Relaxed structures from a DFT study of these cases:
- an O vacancy with added N near the interface of amorphous ZrO2 on amorphous Al2O3
- an O vacancy near the interface of amorphous ZrO2 on amorphous Al2O3

They can include metastable forms and reference structures, such as a clean host or a free molecule. Learned potentials proposed many of the starting structures, and made any amorphous part.

A periodic cell (Al52NO157Zr40, charge +4, net moment 1 μB), relaxed in r2SCAN:
250
Lattice="11 0 0 0 11 0 0 0 23.5601" pbc="T T T"
O 0.774 4.494 0.125
Zr 0.052 6.516 0.201
Zr 1.23 9.456 0.202
Zr 4.684 2.185 0.354
O 2.412 0.13 0.472
O 9.663 3.058 0.515
O 3.891 5.359 0.511
O 6.918 7.209 0.47
Zr 8.177 1.744 0.75
Zr 7.919 8.881 1.037
O 9.797 8.029 1.061
Zr 4.491 9.98 1.061
O 1.359 7.702 1.414
O 8.597 10.885 1.39
O 7.499 5.002 1.504
O 4.333 7.72 1.475
O 0.924 1.899 1.59
O 6.269 9.803 1.848
O 4.368 0.998 1.948
Zr 5.461 5.741 1.868
O 5.078 3.603 1.98
Zr 0.058 3.732 2.141
O 10.27 5.663 2.06
O 0.616 10.036 2.177
O 7.031 1.585 2.541
Zr 2.09 0.577 2.681
O 3.233 9.788 2.726
Zr 10.694 8.347 2.866
O 8.513 9.023 3.121
O 1.667 4.153 3.187
Zr 8.454 5.391 3.234
O 6.745 6.722 3.337
Zr 3.055 7.85 3.311
O 3.978 6.041 3.407
Zr 5.3 2.294 3.485
Zr 7.538 10.814 3.489
O 9.618 3.644 3.624
O 1.208 7.237 3.892
O 3.386 1.538 4.045
O 7.101 3.99 4.15
O 9.19 0.856 4.241
O 9.463 7.032 4.272
O 1.101 0.714 4.492
O 6.068 9.596 4.465
Zr 2.847 4.756 4.618
O 4.58 3.759 4.677
Zr 7.513 7.989 4.829
O 10.922 9.147 4.857
O 6.647 1.476 5.133
Zr 8.471 2.629 5.053
O 3.515 8.213 5.324
Zr 10.469 10.928 5.534
O 8.462 9.806 5.646
O 7.54 6.114 5.743
Zr 0.093 7.179 5.666
Zr 2.567 1.355 5.864
Zr 5.983 4.709 5.875
O 1.628 5.817 5.946
O 2.035 3.293 5.992
Zr 4.909 9.469 6.18
O 4.355 0.453 6.331
O 10.184 2.311 6.378
O 10.148 5.494 6.43
O 4.184 5.731 6.372
O 7.655 3.591 6.692
O 6.557 8.391 6.679
O 1.487 0.025 6.96
O 4.966 3.204 7.104
Zr 0.551 4.146 7.118
O 1.089 8.075 7.234
Zr 6.054 1.475 7.329
Zr 2.944 6.945 7.312
O 10.069 10.442 7.532
Zr 8.398 5.528 7.601
Zr 7.982 9.69 7.63
O 8.046 0.951 7.697
O 8.973 7.752 7.918
O 6.362 5.398 7.95
O 3.71 8.775 7.965
O 5.948 10.462 8.02
Zr 9.784 1.829 8.406
O 0.929 2.576 8.42
O 1.469 5.574 8.412
Zr 0.807 9.78 8.37
O 9.718 4.008 8.498
Zr 5.065 4.235 8.855
O 3.799 1.066 9.129
O 6.065 2.376 9.222
O 3.906 6.168 9.302
Zr 4.254 10.078 9.514
O 10.982 0.527 9.628
O 8.395 5.896 9.628
O 3.2 3.541 9.759
O 8.56 9.759 9.77
Zr 1.992 1.592 9.882
O 2.126 10.392 9.913
Zr 9.336 7.722 9.996
O 0.351 8.456 10.01
O 5.8 8.549 10.1
Zr 2.131 5.159 10.195
O 9.349 2.347 10.436
Zr 9.414 4.452 10.625
O 5.562 4.189 10.845
O 5.488 0.044 10.935
O 0.628 4 10.862
Zr 5.07 2.027 10.989
Zr 4.646 7.173 10.956
O 10.352 6.314 11.153
O 3.557 8.872 11.181
Zr 7.1 9.787 11.235
Zr 9.988 0.597 11.44
O 3.14 1.708 11.647
O 8.197 8.002 11.627
Zr 1.516 8.854 11.635
O 2.589 6.563 11.692
O 8.022 0.493 11.958
O 0.655 1.683 12.114
O 8.05 4.456 12.086
O 6.021 6.485 12.27
O 10.828 9.919 12.254
Al 6.265 4.614 12.408
Al 0.57 3.449 12.501
O 6.124 2.283 12.823
Al 10.357 6.452 12.906
O 4.348 4.469 13.021
O 10.422 4.646 13.147
Al 7.296 7.431 13.141
Al 2.276 1.424 13.218
O 0.783 7.459 13.202
O 6.69 9.179 13.16
O 1.986 10.361 13.293
Al 7.93 1.419 13.49
O 1.92 3.333 13.571
N 3.856 5.462 13.648
Al 2.36 6.714 13.659
O 9.77 0.74 13.753
O 8.798 6.578 13.771
O 3.847 0.854 14.048
Al 8.534 4.611 13.999
Al 0.217 10.585 13.989
O 6.749 4.655 14.128
O 3.402 8.124 14.112
O 8.722 2.832 14.25
Al 5.387 1.627 14.337
Al 3.406 10.023 14.441
O 6.815 0.553 14.606
O 1.005 1.203 14.833
Al 6.724 9.77 14.838
O 4.478 5.73 14.879
O 6.595 7.381 14.929
Al 10.22 2.099 15.029
Al 1.572 4.057 15.158
O 1.895 5.828 15.221
Al 4.798 7.625 15.198
Al 5.668 4.518 15.445
O 5.022 9.528 15.365
O 10.773 9.653 15.391
O 5.271 2.818 15.627
O 10.876 3.743 15.58
O 8.161 9.207 15.714
O 8.495 5.166 15.932
Al 8.204 7.271 15.942
O 2.844 10.565 16.023
O 2.501 3.05 16.21
Al 2.201 1.205 16.251
O 9.995 7.08 16.318
O 9.667 1.181 16.417
Al 9.291 10.372 16.513
Al 10.25 5.194 16.623
Al 0.058 8.445 16.686
O 4.25 7.334 16.846
Al 2.307 6.267 17.013
O 5.938 4.922 17.131
Al 4.273 10.207 17.182
O 5.2 0.661 17.345
O 1.624 7.914 17.345
Al 5.54 2.307 17.363
O 7.28 2.823 17.526
Al 7.722 4.667 17.535
O 0.744 5.497 17.527
O 7.421 7.099 17.598
Al 8.565 1.643 17.716
O 8.003 10.979 17.73
O 10.326 9.677 17.8
Al 5.661 7.539 17.932
O 2.432 1.444 17.955
Al 2.585 3.282 18.014
O 3.216 5.11 18.034
O 9.588 4.355 18.1
O 5.582 9.275 18.083
O 3.007 10.012 18.47
O 4.421 3.086 18.57
Al 4.913 4.917 18.643
Al 6.907 10.178 18.829
Al 2.125 8.613 18.901
O 1.166 3.522 19.107
Al 0.163 5.041 19.228
O 9.197 1.999 19.29
O 7.649 5.095 19.285
O 5.346 6.547 19.323
Al 8.069 6.927 19.411
Al 10.684 10.339 19.414
Al 2.66 0.456 19.494
O 9.799 6.798 19.627
O 7.697 8.793 19.622
O 0.836 0.59 19.779
Al 8.834 3.786 19.77
O 0.671 8.947 19.845
O 6.695 0.385 20.195
O 1.134 6.194 20.241
O 3.052 7.874 20.18
Al 0.951 2.292 20.366
O 5.329 4.382 20.413
O 2.721 1.992 20.459
Al 3.958 3.183 20.615
Al 0.017 7.52 20.632
O 9.418 10.702 20.552
Al 8.273 1.21 20.66
O 10.273 4.182 20.726
O 3.732 10.623 20.801
O 7.82 2.955 20.98
Al 2.71 6.286 21.037
Al 5.796 6.033 21.094
O 7.339 6.936 21.163
Al 7.284 8.675 21.338
Al 4.006 8.864 21.329
Al 5.306 0.238 21.413
O 2.99 4.519 21.369
O 5.062 2.178 21.6
O 5.697 9.341 21.594
Al 6.398 3.411 21.802
O 4.421 6.918 21.883
O 0.458 2.396 22.086
O 0.112 8.079 22.341
Al 9.527 10.572 22.31
O 8.476 0.97 22.445
Al 10.369 3.836 22.543
O 6.431 5.023 22.501
O 8.371 9.259 22.597
O 2.061 6.394 22.764
O 9.437 5.492 22.909
O 3.219 8.866 23.034
O 0.097 10.924 22.997
Al 2.542 4.534 23.136
O 5.196 0.279 23.211
Al 1.322 1.514 23.415
O 2.809 2.76 23.42
Al 7.745 5.751 23.404
O 6.614 2.682 23.474
Al 3.58 7.072 23.511

A periodic cell (Al52NO157Zr40, charge +4, net moment 1 μB), relaxed in r2SCAN:
250
Lattice="11 0 0 0 11 0 0 0 23.5601" pbc="T T T"
Al 3.32 7.061 0.071
O 0.71 4.453 0.166
Zr 0.04 6.503 0.16
Zr 1.139 9.392 0.344
Zr 4.626 2.17 0.369
O 9.602 3.069 0.518
O 7.135 7.271 0.453
O 2.327 0.084 0.56
O 3.738 5.332 0.562
Zr 8.149 1.746 0.795
Zr 4.581 9.907 1.046
O 10.183 8.245 1.073
Zr 8.116 8.88 1.064
O 1.733 7.487 1.335
O 4.433 7.671 1.41
O 7.47 4.991 1.505
O 8.676 10.914 1.481
O 0.85 1.852 1.647
Zr 5.381 5.685 1.835
O 6.398 9.769 1.759
O 4.402 0.985 1.95
O 5.039 3.581 1.974
Zr 0.045 3.696 2.131
O 10.262 5.841 2.138
O 0.83 9.741 2.413
O 7.049 1.575 2.623
Zr 2.113 0.466 2.693
O 3.417 9.761 2.723
Zr 10.736 7.956 3.078
O 8.602 8.888 3.125
O 1.61 4.15 3.186
Zr 3.04 7.809 3.154
Zr 8.367 5.341 3.257
O 3.992 6.039 3.389
O 6.719 6.68 3.356
Zr 5.258 2.285 3.508
O 9.526 3.583 3.53
Zr 7.628 10.766 3.455
O 1.386 6.977 3.955
O 3.431 1.343 4.079
O 7.008 3.955 4.158
O 9.199 0.823 4.273
O 1.034 0.746 4.415
O 9.416 6.923 4.425
O 6.124 9.608 4.396
O 4.399 3.751 4.634
Zr 2.673 4.91 4.65
Zr 7.485 7.935 4.846
Zr 8.444 2.58 5.042
O 10.971 8.87 5.011
O 6.605 1.448 5.209
O 3.563 8.392 5.293
Zr 10.54 10.758 5.466
O 8.519 9.747 5.573
Zr 2.48 1.374 5.824
Zr 5.823 4.723 5.818
O 7.394 6.088 5.813
O 1.905 3.301 5.883
Zr 4.975 9.706 6.091
O 9.899 5.102 6.196
O 1.514 5.808 6.237
O 4.123 5.844 6.192
Zr 10.799 7.059 6.171
O 10.097 2.253 6.369
O 4.285 0.61 6.46
O 7.457 3.505 6.69
O 6.556 8.494 6.673
O 1.464 10.871 6.739
Zr 0.336 3.942 7.029
Zr 3.048 7.331 6.985
O 4.874 3.3 7.11
Zr 6.067 1.666 7.351
O 1.159 8.089 7.437
Zr 7.972 9.795 7.542
O 10.1 10.468 7.473
Zr 8.295 5.311 7.597
O 9.326 7.478 7.613
O 8.029 0.922 7.727
O 3.834 8.999 7.87
O 5.982 10.605 7.935
O 6.235 5.472 8.027
O 0.848 2.263 8.296
O 0.304 5.533 8.445
Zr 0.912 9.918 8.428
Zr 9.786 1.629 8.454
O 9.487 3.728 8.494
Zr 4.946 4.276 8.868
O 2.875 3.893 9.023
O 3.6 6.43 9.132
O 4.172 1.471 9.195
O 6.34 2.712 9.25
Zr 4.358 10.336 9.397
O 8.562 9.427 9.495
O 8.531 5.861 9.582
O 2.309 10.886 9.562
O 10.771 0.181 9.699
Zr 1.755 5.435 9.679
Zr 2.208 1.995 9.828
Zr 9.576 7.583 9.861
O 5.9 8.698 9.934
O 0.633 8.467 10.168
O 9.567 2.282 10.518
O 0.959 3.82 10.645
Zr 9.58 4.332 10.583
Zr 4.73 7.354 10.637
O 5.687 0.041 10.871
O 3.506 8.985 10.926
Zr 5.449 2.038 10.99
O 5.234 4.302 10.979
O 10.646 6.185 11.038
Zr 7.321 9.738 11.139
Zr 10.26 0.643 11.548
O 8.494 7.978 11.54
O 3.487 2.075 11.59
N 2.685 5.692 11.678
O 8.222 0.416 11.888
O 1.078 1.655 11.878
O 8.087 4.405 11.918
O 6.176 6.656 11.994
Zr 1.586 8.809 11.957
Al 6.405 4.885 12.146
O 3.233 6.833 12.146
Al 1.078 3.501 12.389
O 10.961 9.905 12.449
O 2.323 5.002 12.718
O 6.361 2.192 12.824
Al 10.559 6.202 12.828
O 10.646 4.409 12.864
Al 2.629 1.373 13.023
Al 7.491 7.424 13.041
O 6.926 9.17 13.071
O 0.971 7.25 13.207
Al 8.026 1.442 13.408
O 2.081 10.555 13.386
O 8.927 6.355 13.582
O 9.936 0.927 13.694
O 1.995 2.927 13.798
O 4.128 0.753 13.868
O 6.565 4.735 13.91
Al 2.666 6.591 14.016
Al 8.353 4.611 14.054
O 3.322 8.287 14.22
Al 0.314 10.72 14.182
O 8.66 2.884 14.28
Al 5.562 1.617 14.357
Al 3.538 10.094 14.489
O 6.993 0.537 14.591
O 4.329 5.976 14.577
O 6.712 7.362 14.823
Al 6.823 9.767 14.757
Al 10.183 2.161 15.091
Al 1.567 3.918 15.223
Al 5.399 4.738 15.243
Al 4.861 7.651 15.158
O 0.794 1.151 15.268
O 5.151 9.534 15.305
O 5.199 2.958 15.449
O 1.913 5.682 15.373
O 10.738 9.623 15.398
O 10.829 3.812 15.561
O 8.16 9.203 15.763
O 8.374 5.192 15.891
Al 8.137 7.33 16.031
O 2.944 10.675 16.026
O 9.925 7.072 16.336
Al 2.142 1.205 16.406
O 9.441 1.204 16.379
O 2.486 3.039 16.37
Al 10.157 5.191 16.63
Al 9.239 10.398 16.557
Al 0.008 8.439 16.695
O 4.345 7.429 16.83
O 5.795 4.927 17.024
O 5.159 0.8 17.128
Al 2.15 6.186 17.12
Al 5.413 2.466 17.219
Al 4.303 10.301 17.223
O 1.582 7.883 17.35
O 7.158 2.842 17.462
Al 7.589 4.637 17.461
O 0.609 5.475 17.601
O 7.35 7.157 17.642
Al 8.387 1.629 17.711
O 10.306 9.697 17.808
O 7.962 10.932 17.817
Al 5.619 7.645 17.997
O 2.436 1.436 18.091
Al 2.55 3.28 18.139
O 9.461 4.323 18.06
O 3.146 5.161 18.166
O 5.565 9.391 18.184
O 2.986 10.015 18.47
O 4.393 3.135 18.595
Al 4.893 4.977 18.652
Al 2.111 8.605 18.897
Al 6.949 10.136 18.968
O 1.094 3.498 19.172
O 7.524 5.071 19.219
O 9.034 2.016 19.275
Al 0.065 5.012 19.277
O 5.329 6.596 19.368
Al 10.661 10.335 19.426
Al 7.979 6.874 19.453
Al 2.646 0.416 19.575
Al 8.727 3.785 19.742
O 9.719 6.742 19.656
O 7.655 8.725 19.748
O 0.628 8.919 19.819
O 0.822 0.556 19.855
O 1.085 6.171 20.213
O 3.012 7.858 20.189
O 6.667 0.365 20.276
Al 0.955 2.256 20.422
O 2.717 1.971 20.522
O 5.303 4.408 20.459
O 9.387 10.742 20.539
Al 3.959 3.176 20.624
Al 10.973 7.493 20.606
Al 8.22 1.242 20.705
O 10.165 4.176 20.726
O 3.72 10.57 20.835
Al 2.659 6.25 21.019
O 7.786 2.998 21.053
Al 5.687 6.038 21.183
O 7.293 6.84 21.244
O 2.95 4.477 21.368
Al 3.953 8.8 21.405
Al 5.275 0.202 21.453
Al 7.253 8.588 21.474
O 5.043 2.176 21.624
O 5.662 9.279 21.705
Al 6.35 3.424 21.869
O 4.303 6.899 21.952
O 0.398 2.376 22.114
O 0.08 8.024 22.31
Al 9.535 10.593 22.285
O 8.462 0.966 22.484
Al 10.302 3.81 22.538
O 6.299 5.026 22.633
O 8.437 9.25 22.602
O 1.942 6.298 22.694
O 9.423 5.48 22.93
Al 2.469 4.481 23.129
O 3.115 8.854 23.07
O 0.074 10.897 23.05
O 5.148 0.28 23.223
O 2.732 2.708 23.443
Al 7.724 5.737 23.397
Al 1.25 1.464 23.465
O 6.579 2.653 23.517

A periodic cell (Al52NO157Zr40, charge +3), relaxed in r2SCAN:
250
Lattice="11 0 0 0 11 0 0 0 23.5601" pbc="T T T"
Al 3.319 7.066 0.075
O 0.7 4.457 0.164
Zr 0.023 6.506 0.172
Zr 1.119 9.4 0.342
Zr 4.61 2.165 0.369
O 9.593 3.069 0.526
O 7.093 7.256 0.466
O 2.314 0.088 0.555
O 3.733 5.336 0.561
Zr 8.134 1.743 0.795
O 10.133 8.24 1.063
Zr 8.074 8.879 1.068
Zr 4.542 9.911 1.06
O 1.68 7.503 1.369
O 4.4 7.674 1.431
O 7.454 4.979 1.525
O 8.647 10.902 1.455
O 0.843 1.868 1.645
Zr 5.374 5.686 1.847
O 6.359 9.77 1.773
O 4.379 0.971 1.948
O 5.02 3.572 1.973
Zr 0.035 3.717 2.145
O 10.253 5.827 2.13
O 0.775 9.783 2.385
O 7.022 1.553 2.593
Zr 2.089 0.481 2.694
O 3.369 9.752 2.744
Zr 10.72 7.994 3.056
O 8.572 8.897 3.123
O 1.6 4.158 3.204
Zr 3.025 7.799 3.205
Zr 8.348 5.334 3.295
O 6.698 6.686 3.338
O 3.973 6.023 3.395
Zr 5.256 2.266 3.503
O 9.525 3.586 3.544
Zr 7.586 10.761 3.476
O 1.338 7.015 3.991
O 3.405 1.368 4.066
O 6.994 3.908 4.131
O 9.201 0.801 4.217
O 1.033 0.737 4.427
O 9.428 6.933 4.395
O 6.101 9.562 4.415
O 4.418 3.721 4.644
Zr 2.705 4.862 4.671
Zr 7.496 7.925 4.835
Zr 8.452 2.543 5.033
O 10.947 8.915 4.987
O 6.621 1.399 5.167
O 3.56 8.3 5.341
Zr 10.515 10.793 5.477
O 8.492 9.765 5.57
O 7.469 6.011 5.698
Zr 2.492 1.339 5.836
Zr 5.864 4.663 5.822
O 1.946 3.275 5.905
Zr 10.864 7.072 6.099
Zr 4.97 9.616 6.13
O 10.004 5.108 6.192
O 1.56 5.781 6.234
O 4.16 5.784 6.206
O 10.114 2.165 6.342
O 4.306 0.536 6.403
O 7.507 3.462 6.658
O 6.588 8.404 6.671
O 1.461 10.854 6.751
O 4.887 3.258 7.124
Zr 0.423 3.969 7.093
Zr 3.08 7.217 7.074
Zr 6.038 1.589 7.376
O 1.193 8.062 7.403
Zr 8.361 5.326 7.526
Zr 7.978 9.738 7.548
O 10.089 10.431 7.492
O 9.378 7.434 7.556
O 8.016 0.87 7.727
O 6.317 5.414 7.926
O 3.851 8.909 7.915
O 5.988 10.504 7.936
O 0.893 2.241 8.272
Zr 9.792 1.594 8.406
O 9.559 3.729 8.414
Zr 0.901 9.859 8.417
O 0.529 5.465 8.55
Zr 4.985 4.309 8.862
O 4.192 1.299 9.139
O 6.338 2.642 9.196
O 2.949 3.761 9.186
O 3.777 6.269 9.151
O 8.584 5.835 9.523
O 8.54 9.341 9.508
Zr 4.393 10.198 9.474
O 2.321 10.739 9.595
O 10.843 0.24 9.684
Zr 2.219 1.846 9.803
Zr 1.864 5.327 9.931
Zr 9.6 7.551 9.934
O 0.512 8.498 10.133
O 5.823 8.572 10.099
O 9.452 2.241 10.433
Zr 9.604 4.295 10.473
O 0.755 3.749 10.691
O 5.773 0.014 10.842
Zr 5.474 1.998 10.936
O 5.397 4.242 10.929
Zr 4.563 7.249 10.881
O 3.548 9.052 11.13
O 10.606 6.101 11.189
Zr 7.316 9.662 11.166
O 2.424 6.878 11.307
Zr 10.273 0.693 11.529
O 3.523 1.968 11.52
O 8.527 7.928 11.602
O 2.836 4.729 11.837
O 8.248 0.359 11.896
O 1.138 1.642 11.899
O 8.212 4.388 11.921
Zr 1.561 8.843 11.917
Al 6.506 4.821 12.149
O 6.208 6.588 12.077
Al 1.428 3.574 12.343
N 3.129 6.017 12.291
O 10.934 9.96 12.431
O 6.402 2.195 12.783
Al 2.686 1.321 12.997
Al 10.701 6.222 12.973
Al 7.53 7.37 13.08
O 6.951 9.126 13.118
O 0.465 4.661 13.348
O 0.998 7.424 13.334
Al 8.057 1.44 13.38
O 2.09 10.53 13.403
O 9.005 6.268 13.646
O 9.917 0.948 13.688
O 4.217 0.682 13.774
O 2.275 2.926 13.76
O 6.565 4.673 13.937
Al 2.662 6.65 14.061
O 3.471 8.266 14.092
Al 8.321 4.628 14.201
Al 0.307 10.732 14.15
Al 5.586 1.626 14.298
O 8.7 2.912 14.25
Al 3.589 10.084 14.451
O 7.016 0.562 14.588
O 4.324 5.952 14.653
Al 6.838 9.797 14.764
O 6.753 7.304 14.853
Al 1.446 4.01 15.013
Al 10.18 2.164 15.102
O 0.798 1.191 15.191
Al 4.918 7.62 15.161
Al 5.369 4.69 15.26
O 5.179 9.533 15.34
O 1.885 5.749 15.382
O 10.725 9.664 15.403
O 5.191 2.898 15.468
O 10.767 3.792 15.648
O 8.146 9.213 15.794
O 8.349 5.187 15.969
O 3.006 10.77 15.967
Al 8.13 7.353 16.081
Al 2.148 1.304 16.323
O 2.347 3.153 16.299
O 9.909 7.082 16.35
O 9.443 1.21 16.392
Al 9.24 10.411 16.565
Al 10.143 5.182 16.677
Al 10.998 8.452 16.682
O 4.35 7.458 16.824
O 5.773 4.904 17.042
Al 2.11 6.195 17.114
Al 4.307 10.314 17.206
O 5.203 0.787 17.276
Al 5.414 2.457 17.255
O 1.573 7.906 17.336
O 7.159 2.85 17.499
Al 7.558 4.649 17.518
O 0.577 5.52 17.642
Al 8.398 1.64 17.732
O 7.331 7.155 17.675
O 10.293 9.689 17.812
O 7.969 10.945 17.834
O 2.427 1.489 18.021
Al 5.598 7.653 18.015
Al 2.487 3.337 18.069
O 9.45 4.345 18.121
O 3.113 5.194 18.165
O 5.539 9.389 18.208
O 2.954 10.038 18.419
O 4.345 3.161 18.58
Al 4.846 4.986 18.649
Al 2.1 8.626 18.886
Al 6.918 10.163 18.962
O 1.076 3.521 19.178
O 9.045 2.022 19.297
Al 0.042 5.029 19.306
O 7.509 5.088 19.267
O 5.293 6.593 19.371
Al 10.647 10.342 19.422
Al 2.632 0.45 19.509
Al 7.968 6.896 19.478
O 9.703 6.77 19.687
O 7.64 8.755 19.745
O 0.807 0.58 19.796
Al 8.717 3.793 19.771
O 0.626 8.937 19.824
O 1.063 6.184 20.245
O 2.995 7.87 20.179
O 6.656 0.374 20.287
Al 0.937 2.264 20.409
O 2.695 1.968 20.502
O 5.277 4.408 20.456
Al 3.926 3.181 20.602
Al 10.967 7.518 20.622
O 9.387 10.742 20.553
Al 8.213 1.24 20.712
O 10.149 4.189 20.756
O 3.695 10.579 20.796
Al 2.646 6.262 21.028
O 7.759 2.99 21.052
Al 5.674 6.039 21.179
O 7.26 6.871 21.24
Al 5.241 0.215 21.441
O 2.928 4.484 21.368
Al 3.927 8.818 21.395
Al 7.223 8.614 21.463
O 5.01 2.18 21.615
O 5.631 9.293 21.694
Al 6.322 3.422 21.86
O 4.286 6.903 21.948
O 0.389 2.377 22.108
O 0.077 8.048 22.324
Al 9.516 10.589 22.3
O 8.453 0.971 22.485
Al 10.296 3.812 22.555
O 6.3 5.025 22.621
O 8.403 9.254 22.606
O 1.933 6.312 22.71
O 9.405 5.487 22.945
Al 2.459 4.487 23.13
O 3.101 8.856 23.073
O 0.058 10.908 23.052
O 5.109 0.272 23.215
O 2.721 2.714 23.44
Al 7.709 5.725 23.427
Al 1.236 1.47 23.464
O 6.559 2.645 23.507
